Calculated properties

| crystal | symmetry | case | functional | result |
|---|---|---|---|---|
| orthorhombic Mg3La3Sc3CdIn2 | Imm2, #44 | - | HSE06 hybrid DFT | density of states within about 0.4 eV of the Fermi level 0.625 states/eV per atom; energy of mixing from MgLaScIn and MgLaScCd in the F-43m structure -4.102 meV/atom |
| orthorhombic Hg2ZnSeTe2 | Imm2, #44 | under 1.5 GPa pressure | PBEsol0 | calculated smallest direct gap 0.929 eV |
| Y2NBi | P4/nmm | -1% biaxial strain in the (110) plane | HSE12+SOC | calculated band gap 0.00 eV |
| hexagonal RbZnSb | P6_3/mmc, #194 | same cell size and shape as KZnSb | TASK | calculated band gap 1.48 eV |